α-cristobalite SiO2(101) with 4.9 single silanols per nm², N atom (in C9H24N3Zr; bonded to 2 C and Zr; one of 3 alike) of the adsorbed product of the step O-H* + Zr(NEtMe)4 → O-Zr(NEtMe)3* + HNEtMe, coverage 0.61 per nm²
functional: HSE06 ΔSCF on r2SCAN+rVV10 geometries
remark: not checked against measurements; the product may have lower forms
core-level N 1s binding-energy shift (relative to N bonded to 2 C and Zr in gaseous Zr(NEtMe)4): 0.29 eV

β-trisilicon tetranitride, hafnium on the silicon site, charge 0, atom: N with 3 Si at 1.76 to 1.77 Å and 1 Hf at 2.85 Å, 2.8 Å from the defect
functional: HSE06 ΔSCF on r2SCAN geometries
remark: such values missed their lab check
core-level N 1s binding-energy shift (relative to the same site in the perfect crystal): 0.39 eV
core-level N 1s binding-energy shift (relative to the mean over N's sites in the perfect crystal): 0.49 eV